Simulation summary

TlBiTe2 in R-3m | GGA-PBEsol | E_f: -0.3 eV/atom